Computed values

Crystal	Space group	Case	Method	Remark	Substitution energy [eV]
MgLa2GeO6	R-3	Eu substituting for La, 1 in 6	SevenNet-l3i5 (machine-learned potential)	-	1.98
Ti$_{3}$Al (trititanium aluminide)	Pm$\bar{3}$n	substitutional mercury impurity at the aluminum site ($\mathrm{Hg_{Al}}$), 1 out of 8	GGA-PBEsol	-	-0.02
Ba2GaSn6	Fm-3m	Ge substituting for Ga, 1 in 4	SCAN+rVV10	doubtful: it includes the strain energy of another functional's geometry	0.27
LaIr$_{4}$B$_{4}$	P4$_{2}$/n	substitutional phosphorus impurity at the boron site ($\mathrm{P_{B}}$), 1 out of 16	HSE06	-	0.46
HfSHBr	-	substitutional indium impurity at the hafnium site ($\mathrm{In_{Hf}}$) in a sheet, 1 out of 9	LDA	doubtful: it includes the strain energy of another functional's geometry	5.14
Na$_{5}$BrI$_{4}$	I4/mmm	substitutional selenium impurity at the iodine site ($\mathrm{Se_{I}}$) (site 2 of 2), 1 out of 12	SevenNet-0 (machine-learned potential)	-	1.71
Pt$_{2}$Si (diplatinum silicide)	P31m	substitutional scandium impurity at the platinum site ($\mathrm{Sc_{Pt}}$) (4-fold site), 1 out of 18	r²SCAN	-	0.02
Nb2AuC	P63/mmc	Ge substituting for C, 1 in 8	PET-MAD-S 1.6 (machine-learned potential)	-	3.57
Sb2Se2Te	R3m	Cl substituting for Te, 1 in 7	MACE-MPA-0 (machine-learned potential)	doubtful: it includes the strain energy of another functional's geometry	-0.73
MgYAg$_{6}$	C2/m	substitutional lutetium impurity at the yttrium site ($\mathrm{Lu_{Y}}$), 1 out of 4	r²SCAN	-	0.00
TaIr	Pmma	substitutional platinum impurity at the tantalum site ($\mathrm{Pt_{Ta}}$) (site 2 of 2), 1 out of 12	GGA-PBEsol	-	-0.13
Ti3Se4	P63/m	Mo substituting for Ti, 1 in 12	GGA-PBEsol	-	1.93
Zr$_{5}$Pt$_{3}$	P6$_{3}$/mcm	substitutional niobium impurity at the zirconium site ($\mathrm{Nb_{Zr}}$) (8-fold site), 1 out of 20	MS-PBEl	doubtful: it includes the strain energy of another functional's geometry	0.23
Ga$_{7}$AlP$_{3}$As$_{5}$	Cm	substitutional bismuth impurity at the arsenic site ($\mathrm{Bi_{As}}$) (site 4 of 5), 1 out of 10	MACE-MPA-0 (machine-learned potential)	-	1.36
L12 PdCu$_{3}$	Pm$\bar{3}$m	substitutional tantalum impurity at the copper site ($\mathrm{Ta_{Cu}}$), 1 out of 24	MACE-MPA-0 (machine-learned potential)	-	0.05
LiNbO$_{2}$ (lithium niobite)	P6$_{3}$/mmc	substitutional sodium impurity at the lithium site ($\mathrm{Na_{Li}}$), 1 out of 8	rMS-RPBEl	-	1.01